Within r²SCAN, In4 Mg1 Pd2 in P4/mmm is found to have a magnetic moment of 0.00 μB per atom. Within r²SCAN, Cu1 Mo1 Ti2 in P4/mmm is found to have a magnetic moment of 0.00 μB per atom.